DFT results

We ran r2SCAN on ScLaSiO<sub>5</sub> in C2/c and found that its crystallographic density D<sub>x</sub> is 4.52 g/cm³ and its crystal binding energy relative to isolated atoms is 6.90 eV/atom.
When Mn<sub>2</sub>Y<sub>2</sub>O<sub>3</sub>Se<sub>2</sub> in I4/mmm is calculated with r2SCAN, the mean atomic volume is 17 A^3/atom.
We ran r²SCAN+rVV10 on AuMnTiP in Cm and found that its crystallographic density D<sub>x</sub> is 9.68 g/cm³, its formation energy with respect to competing phases is 74 meV atom⁻¹, its crystal binding energy relative to isolated atoms is 4.71 eV/atom and its total DOS at the Fermi energy is 0.31 per eV per atom.
We ran r²SCAN+rVV10 on Sn<sub>2</sub>ScSbS<sub>6</sub> (001) in P-1 and found that its ionization energy is 5.6 eV.
We ran r2SCAN on lead molybdenum oxide in P-1 and found that its magnetic moment is 0.0 μB per atom.
When Ti<sub>2</sub>AlAgO<sub>6</sub> in C2/m is calculated with r2SCAN, the enthalpy of formation is -2.8 eV/atom.
We ran r2SCAN on cubic CoFeGe2 in Pm-3m and found that its crystallographic density D<sub>x</sub> is 8.88 g/cm³, its formation energy with respect to competing phases is 308 meV atom⁻¹, its crystal binding energy relative to isolated atoms is 4.09 eV/atom and its total DOS at the Fermi energy is 0.29 per eV per atom.
When Nb<sub>3</sub>TiYCa<sub>3</sub>O<sub>12</sub> in Pc is calculated with r2SCAN, the compression modulus is 180 GPa.
We ran r²SCAN+U on Cu3WO5 in Cm and found that its enthalpy of formation is -1.3 eV/atom.
We ran r2SCAN on ordered Hf<sub>0.5</sub>Ti<sub>2.5</sub>N<sub>2</sub> in C2/m and found that its shear elastic modulus is 126 GPa and its E is 315 GPa.
We ran r2SCAN on the (203) surface of YbSc2S4 in Pnma and found that its specific surface energy is 0.8 J m⁻².
When InBi<sub>3</sub>Te<sub>6</sub> in P3m1 is calculated with r²SCAN+rVV10, the crystallographic density D<sub>x</sub> is 7.03 g/cm³, the formation energy with respect to competing phases is 15 meV atom⁻¹ and the crystal binding energy relative to isolated atoms is 2.82 eV/atom.